gas-phase reaction Fe(Me-amd)3 + H2O → Fe(OH)(Me-amd)2 + HMe-amd, Me-amd: N,N'-dimethylacetamidinato by transition-state theory on r2SCAN-D4//PBE0-D3(BJ) (remark: not checked against measurements; the saddle lies below the separated products; a ground state's spin is unsure; the barrier from the reactants' complex may be much higher) → log10 of the rate per molecule in s⁻¹ under 100 Pa of the co-reactant (200 °C) 1.7, log10 of the rate per molecule in s⁻¹ under 100 Pa of the co-reactant (300 °C) 1.8, log10 of the rate per molecule in s⁻¹ under 100 Pa of the co-reactant (400 °C) 1.8
monoclinic hafnium(IV) oxide in P2₁/c, monoclinic, Lu–S complex (Lu_Hf–S_O), charge 0, spin 1/2, on the O site with 3 Hf at a mean 2.08 Å, about C1 symmetry, nucleus: Hf with 6 O at 2.05 to 2.23 Å and 1 S at 2.44 Å, 2.44 Å from the atom with the most spin by HSE06 hybrid DFT (remark: this charge is never the stable one) → net spin on the atom (in its Voronoi cell) 0.010 electrons, net p spin on the atom (in its PAW sphere) 0.001 electrons, net d spin on the atom (in its PAW sphere) 0.006 electrons
near-surface outward diffusion of atomic B in the Al-terminated Al₃Ti(110) slab, 1.4 B atoms/nm², from its most stable site 2.15 to 5 Å deep to that up to 2.15 Å deep by rev-vdW-DF2 (remark: not checked against measurements) → overall barrier (without zero-point energy) 1.08 eV, zero-point correction to the barrier -0.01 eV, rate prefactor (300 °C) 6.7e+12 s⁻¹
CH₃C* → CH₃* + C* on θ-CuAl₂(101) (Al/Cu termination) by rev-vdW-DF2 → C-C distance in the transition state (breaking bond) 2.23 Å, magnitude of the transition state's imaginary frequency (rigid slab) 506 cm-1, net Bader charge on the adsorbate in the transition state -2.56 e, zero-point correction to the forward barrier -0.10 eV
HfZrO₄ (hafnium zirconate) in Pc, monoclinic, Si–O complex (Si_Hf–Oᵢ), polar orthorhombic phase, Hf and Zr in alternate (001) planes, charge +1, spin 1/2, about C1 symmetry, nucleus: Zr with 7 O at 2.03 to 2.31 Å, 2.91 Å from the atom with the most spin by PBEsol on HSE06 geometries (remark: this charge is never the stable one; the isotropic part is numerically unsure by about 3 MHz; the isotropic part lacks core polarization) → isotropic ⁹¹Zr hyperfine coupling a -0.98 MHz
Al_Ga-doped α-Ga₂O₃ (R-3c) at 6.25% Ga-site occupancy (2.6×10^21 cm^-3), periodic array of neutral dopants, at the undoped r2SCAN lattice, no spin-orbit coupling by LAK on r2SCAN geometries (remark: not checked against measurements) → dopant scattering potential for electrons (rms matrix element times cell volume, between states 0.86 Å⁻¹ apart and 1.91 eV from the band edge) 26 eV Å³
silicon (100)-(2×1) surface with one NH₂ group and one hydrogen atom per dimer and the groups lined up on one side of the row, band of the N-C stretch of CH2 bonded to C and N (mixed with the C-C stretch of CH3 bonded to C; wag of NH2 bonded to Hf and Si; the lower in wavenumber of 2 such; one mode per cell) at the reacting site after the step N-H* + Hf(NEtMe)4 → N-Hf(NEtMe)3* + HNEtMe, 1.2 nm² cell by DFT (PBEsol) (remark: the product may have lower forms) → harmonic wavenumber 862 cm-1
bare TiN(100), one impact of a neutral 35 eV Ar atom, incident along the normal, aimed at a point 0.1 Å from the highest Ti atom, on a line that passes 0.10 Å from Ti 0.2 Å below the top and 0.10 Å from N 2.2 Å below the top, slab at 0 K by r2SCAN molecular dynamics (remark: one trajectory, not a mean) → kinetic energy of the atoms that stay (at the run's end, after 471 fs) 6.06 eV, gain in potential energy (at the run's end, after 471 fs) 6.55 eV, energy carried off by the damping that stands for the surrounding solid (at the run's end, after 471 fs) 18.36 eV
H-terminated Si₀.₅Ge₀.₅(100)-(2×1) (one H per dimer atom), band of the Ge-H stretch of GeH bonded to three Si (one mode per cell) at the reacting site before the step Si-H* + Hf(NEtMe)4 → Si-Hf(NEtMe)3* + HNEtMe, 1.2 nm² cell by rev-vdW-DF2 (remark: one random arrangement of the alloy) → harmonic wavenumber 1979 cm-1
F dopant at the O site of amorphous In-Zn-O with cation ratio In:Zn = 1:2, mean over sites, Fermi level at the conduction band minimum, against ½F2 and ½O2 by DD-PBE0 (remark: a learned potential made the glass; not checked against measurements; some sites trap no further electrons) → formation energy (charge +1) -1.08 eV
bare (001) facet of the β polymorph of Mo₂N, ordered monolayer of the thiol C4H10S (R-SH → RS* + ½ H2, R = butyl), 3.69 molecules per nm², 2 per cell by BEEF-vdW on rev-vdW-DF2 geometries (remark: not checked against measurements; r2SCAN+rVV10's magnetism here may be an artefact; the uncoated surface has a lower, rebuilt form) → reaction energy per molecule (from the uncoated surface and the gas, negative if favourable) -1.93 eV
rhombohedral LaAlO3 in R-3c, N on O's site by G₀W₀@r2SCAN + r2SCAN relaxation energies (remark: r2SCAN misplaces the host's 4f levels; the host's gap may be too narrow; not converged with the cell's size; not checked against measurements) → transition level above valence band (0/-1) 2.16 eV
cubic scandium sesquioxide, interstitial H (Hᵢ), net spin 1 μB at charge 0 and 0 μB at charge -1 by r2SCAN meta-GGA (remark: one charge is never the lowest (negative U); such barriers missed their lab check, and real ones can be far lower) → classical capture barrier from the configuration-coordinate curves (electron capture at charge 0) 0.36 eV, Marcus capture barrier (electron capture at charge 0) 0.45 eV, Marcus capture barrier (hole capture at charge -1) 0.00 eV
4H-SiC in P63mc, Al on Si's site next to B on C's site, 4H polytype, charge +4, C3v symmetry, atom: the defect's B, with 4 C, 1 Al and 3 Si as neighbours by r2SCAN meta-GGA → on-site force constant (stiffest axis, with all other atoms held) 22.5 eV/Å², on-site force constant (middle axis, with all other atoms held) 11.7 eV/Å², on-site force constant (softest axis, with all other atoms held) 11.1 eV/Å²
gaseous HfCl2(NH3), name: amminedichlorohafnium by ωB97M-V//ωB97X-D3(BJ) (remark: not checked against measurements; spin-contaminated) → adiabatic electron affinity (the anion is in loosely held pieces) 0.68 eV, anion vertical detachment energy (the anion is in loosely held pieces) 1.55 eV
SiO₂(101) (α-cristobalite, 4.9 single silanols/nm²), band of the O-H stretch of OH bonded to Si (the lower in wavenumber of 2 such; one mode per cell) at the reacting site after the step Zn-O-H* + HfCl4 → Zn-O-HfCl3* + HCl (earlier: ZnMe2 binds at O-H and loses Me as CH4, then H2O replaces the grafted group's Me with OH, releasing CH4), 1.6 nm² cell by rev-vdW-DF2 (remark: such values missed their lab check in r2SCAN+rVV10; the product may have lower forms) → harmonic wavenumber 3644 cm-1